Calculated properties

formula & symmetry & method & result \\
\hline
AsSeSi & C2/m & HSE06 hybrid DFT & computed direct band gap 1.73 eV; computed band gap including spin-orbit coupling 1.58 eV \\
Ca$_3$P$_4$Pd$_4$ & Pmmm & r2SCAN meta-GGA & compression modulus 104 GPa \\